* Sc3PtGa2 (P4/mmm): DFT (r2SCAN) lightness in the CIE L*a*b* color space 79, redness (a*) 1, CIELAB b* 5, metric chroma C*ab 5
* orthorhombic Mg3Rh2Au (#65): DFT (r2SCAN) lightness in the CIE L*a*b* color space 82, redness (a*) 0.00, CIELAB b* 7, metric chroma C*ab 7
* Au3Sn2Sb2 (C2/m): r2SCAN+rVV10 lightness in the CIE L*a*b* color space 87, redness (a*) -2, CIELAB b* 2, metric chroma C*ab 2
* tetragonal ZrPd12Al3 (#123): DFT (r2SCAN) lightness in the CIE L*a*b* color space 84, redness (a*) -3, CIELAB b* 3, metric chroma C*ab 5
* monoclinic Th3Ir2Ge4 (#12): DFT (r2SCAN) lightness in the CIE L*a*b* color space 74, redness (a*) 1, CIELAB b* -1, metric chroma C*ab 1
* orthorhombic Sr2RhIrIn4 (#38): DFT (r2SCAN) lightness in the CIE L*a*b* color space 76, redness (a*) 2, CIELAB b* 5, metric chroma C*ab 5
* rhombohedral MgCu6Al8 (#148): DFT (r2SCAN) lightness in the CIE L*a*b* color space 81, redness (a*) -1, CIELAB b* -3, metric chroma C*ab 3
* CsCl-type ZrCu: DFT (r2SCAN) lightness in the CIE L*a*b* color space 75, redness (a*) -1, CIELAB b* 8, metric chroma C*ab 8
* tetragonal HfAu2Zn (#123): DFT (r2SCAN) lightness in the CIE L*a*b* color space 77, redness (a*) 10, CIELAB b* 9, metric chroma C*ab 13
* orthorhombic VPtB (#63): DFT (r2SCAN) lightness in the CIE L*a*b* color space 82, redness (a*) -1, CIELAB b* 3, metric chroma C*ab 3
* tetragonal PrCr2Si2C (#123): DFT (r2SCAN) lightness in the CIE L*a*b* color space 75, redness (a*) -2, CIELAB b* 0.00, metric chroma C*ab 2
* orthorhombic Hf2TiB2 (#71): DFT (r2SCAN) lightness in the CIE L*a*b* color space 78, redness (a*) -5, CIELAB b* 4, metric chroma C*ab 6